Simulation summary

When a (101)-oriented surface of L10 TiAl is calculated with r2SCAN meta-GGA, the surface energy γ is 1.80 J/m2.
We ran r2SCAN meta-GGA on Ba2 P2 Se6 (P21/c, no. 14) and found that its formation energy per atom is -1.21 eV per atom.
We ran r2SCAN meta-GGA on a (111)-oriented surface of Ga6 Mn1 Nd2 (Fm-3m, no. 225) and found that its work function is 4.31 eV.
We ran r2SCAN meta-GGA on a (001)-oriented surface of Sb1 Ta1 Ti1 (I4/mmm, no. 139) and found that its surface energy γ is 0.70 J/m2.
We ran r2SCAN+rVV10 on La4AsTe3 (Cmmm) and found that its magnetic moment per atom is 0.00 Bohr magnetons per atom.
When O7 Pb1 Ti3 (P21/m, no. 11) is calculated with HSE06 hybrid DFT, the computed band gap is 3.41 eV.
We ran DFT (PBEsol) on a (112)-oriented surface of Mn1 Pd3 Zn12 (P4/mmm, no. 123) and found that its surface energy γ is 1.32 J/m2.
We ran r2SCAN meta-GGA on Bi2 Fe1 Ga1 O6 (R3, no. 146) and found that its magnetic moment per atom is 0.00 Bohr magnetons per atom.
We ran r2SCAN meta-GGA on ErPdGa (Pnma) and found that its formation energy per atom is -0.96 eV per atom.
When α-MnMoO4 (C2/m, no. 12) (double counting: following, bands: r2scan, kelvin: 600) is calculated with r2SCAN+DMFT at 600 K, the magnetic-ion character at the poorer band edge in DMFT, set to 0 if gapless or if a wide band determines the gap is 2 %.
When Cl1 Li1 O4 (Pnma, no. 62) is calculated with diffusion Monte Carlo on cohesion (with LDA's fixed nodes), the atomisation energy per atom calculated with diffusion QMC is 2.84 eV per atom.
We ran PBEsol+DMFT at 600 K with a fixed double counting, paramagnetic on half-Heusler TiNiSb and found that its gap in the paramagnetic DMFT spectral function is 0.0 eV, its m*/m_band (DMFT) is 1.30, its linear specific-heat coefficient γ (DMFT, per f.u.) is 9.1 mJ/(mol K²), its largest single-axis instantaneous local moment from dynamical mean-field theory is 1.68 μB and its maximum single-axis long-lived local moment of the paramagnetic phase from DMFT is 0.30 μB.